DFT results

Calculations on an isolated pair of neutral Ni and Nb atoms (lowest electronic state found, classical scattering by the repulsive part of the potential, Nb striking Ni at rest, by laboratory energy) with scalar-relativistic r2SCAN (remark: not checked against measurements) yield a Sn at 258 eV of 449 eV Å², a Sn at 775 eV of 871 eV Å², a Sn at 2583 eV of 1670 eV Å² and a Sn at 7749 eV of 2680 eV Å².
With r2SCAN+rVV10, we obtain for polar o-ZrO2 co-doped on the cation sublattice with In (3.12%) and Nb (3.12%) (zero stress, one Zr30InNbO64 special quasirandom structure (SQS)) a mean Bader charge on In atoms of 2.04 e, a mean Bader charge on Zr atoms of 2.69 e, a mean Bader charge on Nb atoms of 2.88 e and a mean Bader charge on O atoms of -1.34 e.
Calculations on wurtzite GaN with B on 16.7% of the cation sites ((0001) film at 0% biaxial strain, one quasi-random Ga40B8N48 cell, uniform polarization reversal through the layered hexagonal structure) with LDA yield a half of the polarisation reversal 2P_s along the c-axis of 145.6 μC/cm2.
Calculations on the removal of one chlorine atom from an isolated SnCl4(PH3) molecule to leave SnCl3(PH3) with B2GP-PLYP-D3(BJ)//ωB97X-D3(BJ) (remark: not checked against measurements) yield a BDE at 0 K of 3.39 eV.
With LAK, we obtain for F on O's site in a stack of amorphous SiO2 between TaN(001) electrodes with 4.0 more O per nm² (2.5 Å from the terminating plane of the electrode at interface 1, local bonding 1 Si + 1 Ta, density per area 8.0×10¹³ cm⁻²) (remark: one site in one model; only its sign was checked against measurements) an electron barrier shift (positive for an increase in effective work function) of -0.33 eV.
With r2SCAN+rVV10, we obtain for m-phase ZrO2 with P21/c symmetry (coherent with the (011) plane of the polar phase at 0% biaxial strain, in its own most stable orientation) an effective coordination number of Zr of 6.3, an average bond length of Zr of 2.149 Å, an effective coordination number of O of 3.2 and an average bond length of O of 2.152 Å.
With rev-vdW-DF2, we obtain for the band of the antisymmetric Si-C stretch of CH3 bonded to Si (mixed with the rock of CH3 bonded to Si; skeletal bend at Si bonded to two C, N and O; one mode per cell) at the reacting site before the step O-H* + O-SiMe2(NMe2)* → (O)2SiMe2* + HNMe2 (earlier: SiMe2(NMe2)2 binds at O-H and loses NMe2 as HNMe2) on a-SiO2 terminated by OH at an areal density of 4.1 nm⁻² (simulation cell of 1.5 nm²) (remark: such values missed their lab check in r2SCAN+rVV10; one small patch, and a learned potential made the glass) a harm. freq. of 789 1/cm.
With rev-vdW-DF2, we obtain for SiCl3CH3 adsorbed on Cu(111) a length of the C–H bond in the adsorbed state of 1.10 Å, a length of the C–Si bond in the adsorbed state of 1.84 Å and a longest silicon-chlorine bond length in the adsorbate of 2.06 Å.